Calculated properties

With DFT (LDA), we obtain for NbPt (P4/mmm) a N(E) within ~0.2 eV of E$_{F}$ of 0.573 states/eV per atom and an average band velocity magnitude at E$_{F}$ of 6.384 10⁵ m/s.
With HSEsol, we obtain for inverse Heusler GaNiMn$_{2}$ (F-43m) (remark: without LO-TO splitting) a highest-frequency Γ mode without LO–TO splitting of 270 cm^-1.
With hybrid DFT (HSE06), we obtain for Ta3Mo5 (P-4m2) a N(E) within ~0.2 eV of E$_{F}$ of 0.416 states/eV per atom.
Calculations on La3Tl2Ga (P-3m1) with DFT (LDA) yield an atomic volume of 28.3 Å³ per atom.